r2SCAN gives an O atom (bonded to 2 In and 1 Ga; 2.95 Å from the defect) at an O vacancy holding one H (charge -1; as H on metal; the missing O was bonded to 4 In; nearest metals In at 1.9 Å, In at 2.0 Å, In at 2.3 Å, In at 2.3 Å and Ga at 3.5 Å) in In-Ga-Zn oxide (amorphous, 3:1:2 metal atomic ratio) (remark: such values missed their lab check; a learned potential made the glass; metals trap two of the electrons, and in HSE06 such forms are almost never as stable as charge +1) a C_Q (e²qQ/h) of ¹⁷O of 4.86 MHz and a η (EFG) of 0.48.